First-principles data

Compound & System & Functional & Remark & Bader charge on the reacting W atom in the transition state [e] & Bader charge on the reacting C atom in the transition state [e] & Bader charge on the reacting H atom in the transition state [e] \\
\hline
bare tungsten(110) & reaction Mo(C6H6)2 → C12H11Mo* + H* (by C-H scission), simulation cell cross-section 1.13 nm² & r2SCAN+rVV10 & crowded by its periodic images & 0.30 & -0.47 & -0.16 \\